Simulation summary

1. Ba<sub>2</sub>GeO<sub>3</sub> (Pnma, no. 62): r²SCAN average volume per atom 18.4 Å3/atom
2. ZrOs<sub>3</sub> (Pm-3m, no. 221): r²SCAN G-modulus 115 GPa, Young's modulus E 306 GPa